ilmenite NbLiO₃, +1.5% [11̄00]/[112̄0] shear strain
functional: DFT (r2SCAN)
min. optical phonon freq. at Γ (imag. as negative): 173.5 cm-1

chalcopyrite CuGaTe2 (I-42d), -1.5% uniaxial strain along [110]
functional: hybrid DFT (HSE06)
min. optical phonon freq. at Γ (imag. as negative): 57.47 cm-1

CuPt-ordered In2PAs (R3m)
functional: DFT (PBEsol)
min. optical phonon freq. at Γ (imag. as negative): 46.00 cm-1
κl,avg (300 K): 31.58 W m⁻¹ K⁻¹
lattice thermal conductivity κ⊥ (normal to c) at 300 K: 30.83 W m⁻¹ K⁻¹
phonon thermal conductivity along the c-axis at 300 K: 33.09 W m⁻¹ K⁻¹
isotropic average of the lattice thermal conductivity tensor at 300 K in the absence of isotopic disorder: 31.68 W m⁻¹ K⁻¹

ZnPbO₂ (Pnma, orthorhombic), at p = 8 GPa
functional: B3LYP
min. optical phonon freq. at Γ (imag. as negative): 32.82 cm-1

ordered Si₀.₅Ge₀.₅ (R3̄m, rhombohedral)
functional: DFT (PBEsol)
min. optical phonon freq. at Γ (imag. as negative): 81.40 cm-1
κl,avg (300 K): 51.95 W m⁻¹ K⁻¹
lattice thermal conductivity κ⊥ (normal to c) at 300 K: 54.90 W m⁻¹ K⁻¹
phonon thermal conductivity along the c-axis at 300 K: 46.03 W m⁻¹ K⁻¹
isotropic average of the lattice thermal conductivity tensor at 300 K in the absence of isotopic disorder: 58.09 W m⁻¹ K⁻¹

CoPSe (P2₁3, cubic), same cell size and shape as RhPSe
functional: DFT (PBEsol)
min. optical phonon freq. at Γ (imag. as negative): 139.5 cm-1

K2NiF4-type Ca₂SiO₄ (I4/mmm, tetragonal), under biaxial strain of +2% in the (100) plane, other dimensions fixed
functional: DFT (PBEsol)
min. optical phonon freq. at Γ (imag. as negative): 175.3 cm-1
orientationally averaged electronic relative permittivity εr,∞: 3.801
isotropically averaged refractive index n(λ → ∞): 1.950
lab value: unstrained Ca2SiO4 (larnite): refractive index = 1.715 (at 589 nm, single tabulated value)

CuSi₂P₃ (Imm2, orthorhombic)
functional: DFT (PBEsol)
min. optical phonon freq. at Γ (imag. as negative): 85.46 cm-1
κl,avg (300 K): 27.74 W m⁻¹ K⁻¹
isotropic average of the lattice thermal conductivity tensor at 300 K in the absence of isotopic disorder: 28.15 W m⁻¹ K⁻¹

Sn₃Ge₃Se₂Te₄ (Cm, monoclinic), at p = 4.5 GPa
functional: rVV10
min. optical phonon freq. at Γ (imag. as negative): 45.19 cm-1

SnMg₃S₄ (P4/mmm, tetragonal)
functional: PET-OMat-S (machine-learned potential)
min. optical phonon freq. at Γ (imag. as negative): 64.23 cm-1

HgZnBe₂S₄ (P4̄2m, tetragonal), biaxial ε∥ = -0.5%, (001) plane
functional: hybrid DFT (HSE06)
min. optical phonon freq. at Γ (imag. as negative): 69.26 cm-1

CuZn3Te4 (P-43m), +2% biaxial strain in the (110) plane
functional: DFT (r2SCAN)
min. optical phonon freq. at Γ (imag. as negative): 59.31 cm-1